## BaSrZr2O6 (space group Imm2)
DFT-r2SCAN results
calculated band gap: 4.01 eV